DFT results

surface reaction Ru(PF3)5(ads) → Ru(PF3)4(ads) + PF3(ads) on NH-covered Ru(0001) (5.7 NH per nm²), slab cell with a surface area of 1.59 nm² by harmonic transition-state theory on RPBE//rev-vdW-DF2 (remark: only an estimate, as no saddle converged; may be too fast, as any rise to the separated fragments isn't counted) => log₁₀ of the reaction probability per gas-surface collision at 300 °C, without blocking by the layer -19.4